[transition-state theory on PBE0-D3(BJ)] gas-phase reaction GaH3 → GaH + H2 (remark: not checked against measurements): log10 of the high-pressure rate constant in s⁻¹ (200 °C) = -11.1, log10 of the high-pressure rate constant in s⁻¹ (300 °C) = -6.6, log10 of the high-pressure rate constant in s⁻¹ (400 °C) = -3.5
[B2GP-PLYP-D3(BJ)//ωB97X-D3(BJ)] the gas-phase dissociative electron attachment e⁻ + SiH2(thf) → SiH(thf)⁻ (as loosely held pieces) + H, thf: tetrahydrofuran (remark: not checked against measurements): thermochemical threshold energy at 0 K = 2.69 eV
[PBEsol with a finer k-mesh on r2SCAN+rVV10 geometries] a shorted capacitor of polar (Pca21) HfO2 (111) between Cu(111) electrodes, 6 cation planes thick, fcc Cu strained to fit the film, abrupt single-domain model, polarization counted from cubic fluorite (remark: the same calculation in HSE06 missed its lab check; the electrode is strained by up to 6.2%; an electrode reconstructed): electron barrier (interface that the polarization points away from) = 1.65 eV, electron barrier (interface that the polarization points toward) = 1.48 eV, hole barrier (interface that the polarization points away from) = 2.71 eV, hole barrier (interface that the polarization points toward) = 2.88 eV
[unimolecular rate theory on PBE0-D3(BJ)] gaseous Al(CH3CH(CH2)CH3)2(dmap), 10 Pa in 100 Pa of N2, dmap: 1-dimethylamino-2-propoxide (remark: the same calculation in ωB97M-V missed its lab check on main-group rates): log10 of the total one-step unimolecular decomposition rate in s⁻¹ (100 °C) = -10.8, log10 of the total one-step unimolecular decomposition rate in s⁻¹ (200 °C) = -5.7, log10 of the total one-step unimolecular decomposition rate in s⁻¹ (300 °C) = -2.4, log10 of the total one-step unimolecular decomposition rate in s⁻¹ (400 °C) = -0.1, temperature at which the total one-step unimolecular decomposition rate reaches 0.01 s⁻¹ = 315 °C
[r2SCAN+rVV10] SiMe2(NMe2)2 adsorbed on hydroxylated monoclinic HfO2(-111), with 2.3 terminal OH, 2.3 bridging OH and 2.3 H2O per nm², not dissociated, surface concentration 0.76E14 cm-2: deformation energy of the surface = 0.27 eV, deformation energy of the adsorbate = 0.12 eV, interaction energy of the deformed adsorbate and surface = -1.31 eV, nonlocal dispersion term of the adsorption energy = -0.60 eV
[r2SCAN+rVV10//rev-vdW-DF2] acac* + HCOOH* → Hacac* + HCOO* on Rh(111), Hacac: acetylacetone (enol), acac: acetylacetonate (remark: not checked against measurements; the slab's lower magnetic state isn't used): reaction energy (each species adsorbed separately) = -0.61 eV
[PBEsol on r2SCAN geometries] zirconium(III) nitride [Fm-3m, cubic], Ni interstitial (Ni_i) (remark: not checked against measurements): solution energy (against bulk Ni) = 5.74 eV
[DFT-r2SCAN] Mo (bcc) sigma-5 (210)[001] symmetric tilt boundary containing Ru, solute coverage of one atom per 0.89 nm² (remark: not checked against measurements; the fracture surfaces are metastable): free-surface segregation energy from a substitutional site in bulk Mo (negative if bound) (solute at its most stable site on either fracture surface) = -1.02 eV
[transition-state theory on HSE06-D3(BJ)//r2SCAN+rVV10] amorphous SiO2 with 4.1 OH/nm², reaction O-H* + MoO2Cl2 → O-MoO2Cl* + HCl at a full inhibitor layer of 1,2,4-triazole (bound by triazole + OH* → C2H2N3* + H2O; 3.4 per nm²), less one molecule per cell,, surface cell area 1.45 nm², p = 10 Pa (remark: not checked against measurements; one patch of a glass that a learned potential made; the slab has a lower form; with estimated vibrations): Arrhenius activation energy of the reaction from the adsorbed state (400 °C) = 0.92 eV, log10 of the rate constant of the reaction from the adsorbed state in s⁻¹ (400 °C) = 6.4, log10 of the reaction probability per collision (400 °C) = -3.1
[DFT (LDA)] wurtzite ZnO with 8.33% Be on the cation sublattice, (0001) film, εxx = εyy = -1%, single SQS cell (Zn44Be4O48) (remark: not checked against measurements): longitudinal sound speed along c at open circuit = 6.95 km/s
[rev-vdW-DF2] single Ag adatom on clean GaN(10-10) (remark: the same calculation in r2SCAN+rVV10 missed its lab check on metal adatoms): adsorption energy from the free atom (negative if bound) = -1.459 eV
[optB88-vdW//r2SCAN+rVV10] non-crystalline Al2O3 with an areal fluorine density of 7.2 atoms nm⁻², MoO2Cl2 adsorbed on a full inhibitor layer of aniline (bound by aniline → aniline*; 0.9 per nm²), 1.11 nm² periodic slab model (remark: not checked against measurements; includes a rearrangement of the surface; one patch of a glass that a learned potential made; the slab has a lower form): molecular adsorption energy (negative if bound) = -0.98 eV
[r2SCAN+rVV10 on rescaled rev-vdW-DF2 geometries] B substituting for one Ta atom at a depth of 1.2 Å in Si-terminated TaSi2(10-12), B displaced from the lattice site after relaxation (remark: the same calculation in rev-vdW-DF2 missed its lab check on pure metals; metastable, as the impurity lies over 1 eV lower away from the site): substitution energy (B taken from gaseous BH3 minus 3/2 H2, Ta returned to solid Ta) = 2.67 eV
[DFT-r2SCAN] vacancy on an O site in a stack of amorphous HfO2 with Ti3AlC(001) electrodes on both sides, in a-HfO2, 9.2 Å from the outermost atomic plane of the electrode at interface 1, coordinated by 4 Hf, 7.2×10¹³ cm⁻² (remark: one site in one model): number of Bader electrons that the electrode gains from the defect = 0.03, shortest distance across the vacancy, Hf-Hf = 3.25 Å
[PBE0-D3(BJ)//ωB97X-D3(BJ)] dissociative ionization of gaseous WCl(NH2) by electron impact to give WCl + NH2⁺ + 2 e⁻ (remark: not checked against measurements; a ground state's spin is unsure): thermochemical threshold energy at 0 K = 15.21 eV
[RPBE on rescaled r2SCAN geometries (VASP)] metallic silver [Fm-3m, cubic], Se substituting for Ag at the (111) coherent twin boundary (remark: not checked against measurements): segregation energy (on the site nearest the fault plane, negative if bound) = -0.016 eV
[RPBE//rev-vdW-DF2] hafnium monosilicide [Pnma, orthorhombic], (1 1 1)-oriented surface, outer planes as cut: Hf/Si/Si/Hf at depths of 0.0/0.7/1.0/1.7 Å, axes: 6.9 × 3.8 × 5.2 Å (remark: not checked against measurements): surface energy = 2.01 J/m2
[ωB97X-D3(BJ)] gaseous InCl2(NHtBu)⁺, doublet, cation of: (tert-butylamido)dichloroindium (remark: the ion is at best metastable): In-Cl distance (center to ligand) = 2.250 Å, In-N distance = 2.173 Å, Cl-In-Cl angle = 142 degrees, smallest Cl-In-N angle = 108 degrees, largest Cl-In-N angle = 110 degrees
[r2SCAN-D4/SMD//B3LYP-D4] the aqueous oxidation of the Si-Si bond of Si(OH)3-SiH3 (a cluster model of silicon) by HO2⁻, 3 further explicit waters, etchant at 1 mol/L, multistep oxidation (remark: this method missed its lab check): Gibbs energy barrier at 25 °C (largest rise from the reactants or any minimum reached first) = 28.2 kJ/mol, log10 of the Eyring rate per bond in s⁻¹ (25 °C, 1 mol/L of etchant) = 7.9
[HSE06 ΔSCF on r2SCAN+rVV10 geometries] clean (110) face of TiO2 in the rutile structure, C atom (in C2H6N; bonded to 3 H and N; one of 2 alike) of the adsorbed product of the step Hf(NMe2)4 → Hf(NMe2)3* + NMe2*, surface coverage 0.87 nm⁻² (remark: not checked against measurements; the product may have lower forms): core-level C 1s binding-energy shift (relative to C bonded to 3 H and N in gaseous Hf(NMe2)4) = 0.25 eV
[DFT-r2SCAN] O vacancy close to the Si(001)/Al2O3 interface, 6.7 Å into the amorphous Al2O3 film, measured from interface 1 (top (001) surface of Si in contact with Al2O3), site with 3-fold coordination to Al (remark: one site in one model; includes a wider rearrangement of the stack; not converged with the cell's size; a lower structure may be missing; the same calculation in HSE06 missed its lab check): effective correlation energy U (charge +1) = 0.08 eV
[CCSD(T)//ωB97X-D3(BJ)] EI fragmentation pathway AuO + e⁻ → Au⁺ + O + 2e⁻ (gas phase) (remark: not checked against measurements; includes a large, rough spin-orbit shift): thermochemical threshold energy at 0 K = 11.34 eV
[ωB97X-D3(BJ) (ωB97X-V for some structures)] the product complex of the gas-phase abstraction ReF6 + H → ReF5 + HF, triplet: entropy at 298 K and 1 bar relative to the separated reactants = -68.9 J/(mol K)
[B2GP-PLYP-D3(BJ)//ωB97X-D3(BJ)] the gas-phase dissociative electron attachment e⁻ + HCOOMe → CH2OCHO + H⁻, parent molecule: methyl formate (remark: not checked against measurements): thermochemical threshold energy at 0 K = 3.63 eV
[HSE06 on r2SCAN geometries] amorphous InGaZnO4 (cooled at 3 K/ps), Ga atom (bonded to 5 O at 1.87 to 2.09 Å), defect-free, quenched sample 3 (remark: such values missed their lab check; a learned potential made the glass): quadrupole coupling C_Q of ⁷¹Ga = -7.7 MHz
[PBE0-D3(BJ)//ωB97X-D3(BJ)] gaseous PtBr(CO), name: bromo(carbonyl)platinum (remark: not checked against measurements): vertical ionization energy = 9.67 eV, adiabatic ionization energy = 9.63 eV, anion vertical detachment energy = 3.62 eV
[transition-state theory on rev-vdW-DF2//r2SCAN+rVV10] hydroxylated wurtzite ZnO(0001) with 5.6 bridging OH/nm², reaction O-H* + In(NMe2)3 → O-In(NMe2)2* + HNMe2 (first ligand exchange), 1.08 nm² simulation cell (remark: r2SCAN+rVV10 missed its lab check on barriers; the polar slab has an unscreened field; the products lie above the transition state): log10 of the rate constant of crossing the barrier in s⁻¹ (from the adsorbed state, 100 °C) = 9.7, log10 of the rate constant of crossing the barrier in s⁻¹ (from the adsorbed state, 200 °C) = 10.4, log10 of the rate constant of crossing the barrier in s⁻¹ (from the adsorbed state, 300 °C) = 10.9, log10 of the rate constant of crossing the barrier in s⁻¹ (from the adsorbed state, 400 °C) = 11.2
[LAK] LuNiP [P6_3/mmc, hexagonal], r2SCAN-relaxed structure: ballistic conductance per area (across the (0001) plane) = 0.433 ×10¹⁵ S/m², ballistic conductance per area (across the (10-10) plane) = 0.454 ×10¹⁵ S/m², ballistic conductance per area (across the (11-20) plane) = 0.451 ×10¹⁵ S/m², ballistic conductance per area (across the (10-11) plane) = 0.455 ×10¹⁵ S/m²
[DFT-r2SCAN] fcc Ir(001)/Ir(001) interface with 3.4 × 10¹⁴ O atoms/cm² between the two sides, layers listed bottom to top, close-packed directions aligned (remark: an idealized interface): net Bader charge per area of the O = -2.9 e/nm²
[r2SCAN+rVV10] clean strained Si(001)-(2×1), ε∥ = −1.5%, reaction AsH3(g) → AsH2* + H* (dissociative adsorption) at the two atoms of one dimer (bare Si and bare Si), 2.29 nm² simulation cell: length of the new As-Si bond in the product = 2.38 Å, length of the new H-Si bond in the product = 1.49 Å
[ωB97M-V without VV10//ωB97X-D3(BJ)] gaseous SiH2(SH), name: dihydrido(sulfanyl)silicon (remark: not checked against measurements): mean static electronic polarizability = 8.23 Å³
[one-shot HSE06 on r2SCAN+rVV10 orbitals and geometries] freestanding (111)-oriented ZrO2 thin film 5 cation layers thick, cut from the ferroelectric orthorhombic Pca2_1 phase, ε_biaxial = -3%, 1 OH⁻(ads) on P+ and 1 H⁺(ads) on P− per cell of area 43 Å², polar axis ∥ [001] (remark: not checked against measurements; sensitive to the arrangement of H; the k-mesh can miss a band edge): ionisation energy (polarization's positive face) = 7.24 eV, ionisation energy (polarization's negative face) = 7.32 eV, electron affinity (polarization's positive face) = 1.75 eV, electron affinity (polarization's negative face) = 1.83 eV, theoretical band gap (counting any surface states) = 5.49 eV